Computed values

the reaction Co(tmeda)Cl2* + Al(C2H5)3* → Co(tmeda)Cl* + Al(C2H5)3Cl* on Al/Co-terminated CoAl(110), tmeda: tetramethylethylenediamine
functional: optB88-vdW//rev-vdW-DF2
remark: this method puts whole depositions too far uphill
ΔEr (each adsorbed species calculated separately): -0.42 eV

the reaction Si2H6* + F* → SiH3SiH2* + HF* on Si-terminated tetragonal MoSi2(112)
functional: RPBE//rev-vdW-DF2
remark: not checked against measurements
ΔEr (each adsorbed species calculated separately): 0.75 eV

otherwise clean Si(001)-2×1 with one Sb atom substituted at the nearest equivalent top-layer site that is not bonded to the site, reaction Cl* + H* → HCl(g) (recombinative desorption) at the two atoms of one dimer (Si-Cl and Si-H), 2.36 nm² surface cell
functional: RPBE//r²SCAN+rVV10
remark: not checked against measurements
reaction energy ΔEr to the isolated products: 2.37 eV
energy change of reaction up to the adsorbed products: 2.43 eV
desorption energy of the gas-phase product: -0.06 eV

cleavage of Al(CH3)2Br* into Al(CH3)Br* and CH3* on γ-TiAl(110) terminated by Al
functional: rev-vdW-DF2
remark: this method puts whole depositions too far uphill
ΔEr (each adsorbed species calculated separately): -0.01 eV

reaction CH2CCH* + O* → CHCCH* + OH* on the Mo(321) surface
functional: r²SCAN+rVV10//rev-vdW-DF2
remark: not checked against measurements
ΔEr (each adsorbed species calculated separately): 0.33 eV

the reaction WH* + H* → W* + H2* on W(110)
functional: rev-vdW-DF2
remark: this method puts whole depositions too far uphill
ΔEr (each adsorbed species calculated separately): 0.77 eV

SiF4(ads) → SiF3(ads) + F(ads) on Si-terminated tetragonal WSi2(112)
functional: RPBE//rev-vdW-DF2
remark: not checked against measurements
ΔEr (each adsorbed species calculated separately): -1.00 eV

Ti(NH2)(HI)(a) → Ti(NH2)(a) + HI(a), TiN(100), N/Ti termination
functional: RPBE//rev-vdW-DF2
remark: this method puts whole depositions too far uphill
ΔEr (each adsorbed species calculated separately): 0.67 eV

H-terminated Si(111) (one H per surface Si atom), etch step (*Si)GeH2(OH) → *SiH + GeH(OH)(g) (GeH(OH) leaving), 1.15 nm² surface cell
functional: HSE06-D3(BJ)//r²SCAN+rVV10
remark: not checked against measurements
reaction energy (to the adsorbed products, before desorption): 1.11 eV

breakdown of CCHCC already adsorbed on rhodium (211) into CCHC* and adsorbed C
functional: RPBE//rev-vdW-DF2
remark: not checked against measurements
ΔEr (each adsorbed species calculated separately): -0.64 eV

dissociation of adsorbed Ti(C2H5)Cl3 into adsorbed TiCl3 and C2H5 on the Al-terminated Al3Ti(110) surface
functional: r²SCAN+rVV10//rev-vdW-DF2
remark: this method puts whole depositions too far uphill; may include the slab's own magnetism
ΔEr (each adsorbed species calculated separately): 0.31 eV

the reaction Si2* → 2 Si* on Si-terminated NiSi2(111)
functional: optB88-vdW//rev-vdW-DF2
remark: not checked against measurements; an adsorbate's atoms are at most weakly bonded to each other
ΔEr (each adsorbed species calculated separately): -0.94 eV

AlN(0001) slab in which three of every four top aluminum atoms carry NH2 and the fourth carries NH3, reaction Mo(MeCp)(CO)2(NO) → Mo(MeCp)(CO)(NO)* + CO (Mo(MeCp)(CO)2(NO) = dicarbonyl(methylcyclopentadienyl)(nitrosyl)molybdenum), 1.00 nm² supercell
functional: ωB97M-V//r²SCAN+rVV10
remark: not checked against measurements; the polar slab has an unscreened field
E(adsorbed products) − E(separated reactants): 0.01 eV
reaction energy from the separated reactants to the separated products: 0.21 eV
E_des of the gaseous product: 0.20 eV

a-Si3N4 with 4.3 NH2/nm² and 4.3 NH/nm², reaction N-H* + WCl5 → N-WCl4* + HCl at a full inhibitor layer of acetylacetone (enol) (bound by Hacac + NH2* → C5H7O2* + NH3; 3.4 per nm²), less one molecule per cell,, 1.16 nm² supercell
functional: HSE06-D3(BJ)//r²SCAN+rVV10
remark: not checked against measurements; its edge-sharing tetrahedra may be unusually reactive; one patch of a glass that a learned potential made; the slab has a lower form
reaction energy from the separated reactants to the separated products: -0.67 eV

the reaction Al(C2H5)3F* → Al(C2H5)2F* + C2H5* on Al/Rh-terminated RhAl(110)
functional: r²SCAN+rVV10//rev-vdW-DF2
remark: this method puts whole depositions too far uphill; a bond is so stretched that an adsorbate may be little more than its pieces
ΔEr (each adsorbed species calculated separately): -0.28 eV

CCHCH2CHCCH2CH2CHO* dissociation to CCHCH2CCCH2CH2CHO* + H* at the (0001) surface of ruthenium
functional: RPBE//rev-vdW-DF2
remark: not checked against measurements
ΔEr (each adsorbed species calculated separately): -0.77 eV

CH3CH2CH2CH3* dissociation to CH3CH2CH2CH2* + H* at the (0001) surface of cobalt
functional: RPBE//rev-vdW-DF2
remark: not checked against measurements
ΔEr (each adsorbed species calculated separately): 0.51 eV

reaction Ni(acac)2* → Ni(acac)* + acac* on Al/Ni-terminated NiAl(110), acac: acetylacetonate
functional: RPBE//rev-vdW-DF2
remark: this method puts whole depositions too far uphill
ΔEr (each adsorbed species calculated separately): -0.87 eV

clean Pt(111), reaction Ru(chd)(CO)3 → Ru(chd)(CO)2* + CO* (Ru(chd)(CO)3 = tricarbonyl(1,3-cyclohexadiene)ruthenium), 1.07 nm² supercell
functional: r²SCAN+rVV10
remark: not checked against measurements; its electronic state is in doubt
E(adsorbed products) − E(separated reactants), with the surface annealed: -4.30 eV

conversion of Al(N(CH3)2)2 and TaI5 into Al(N(CH3)2)2I and TaI4 (all adsorbed) on the aluminum-terminated (110) face of Al3Ta
functional: rev-vdW-DF2
remark: this method puts whole depositions too far uphill
ΔEr (each adsorbed species calculated separately): -1.83 eV

amorphous Al2O3 with 7.2 OH per nm², reaction GeH4 → GeH3* + H*, 1.11 nm² cell
functional: ωB97M-V//r²SCAN+rVV10
remark: not checked against measurements; one patch of a glass that a learned potential made; the slab has a lower form
E(adsorbed products) − E(separated reactants): 0.75 eV

the reaction Ir(CH2CHCH2)* → Ir* + CH2CHCH2* on Si-terminated IrSi(011) (axes b < a < c)
functional: rev-vdW-DF2
remark: this method puts whole depositions too far uphill
ΔEr (each adsorbed species calculated separately): 0.71 eV

SiH2* → SiH* + H* on the Si-terminated TaSi2(10-12) surface
functional: rev-vdW-DF2
remark: not checked against measurements
ΔEr (each adsorbed species calculated separately): -0.23 eV

otherwise clean Si(001)-2×1, reaction H* + Br* → HBr(g) (recombinative desorption) at the two atoms of one dimer (Si-H and Ge-Br), 2.36 nm² cell
functional: RPBE//r²SCAN+rVV10
remark: not checked against measurements
reaction energy ΔEr to the isolated products: 1.84 eV